Simulation summary

| crystal | symmetry | system | theory | result |
|---|---|---|---|---|
| SrCa2O3 | P-3m1 | - | rigid-ion Morse (force field) | lowest optical phonon at the zone centre (negative if imaginary) 133.9 cm⁻¹ |
| Cs4HF3 | No. 221 | neutral vacant H site (VH), 32-atom cell, from the pure elements | r2SCAN+rVV10 | formation energy 1.05 eV |
| (100)-oriented Cs2VOF5 surface | No. 107 | 6.2 Å film | r2SCAN | surface energy 0.15 J/m² |
| Mg2BrI3 | No. 6 | 2D sheet, 2 layers | rVV10 | mean electron effective mass 0.30 electron masses |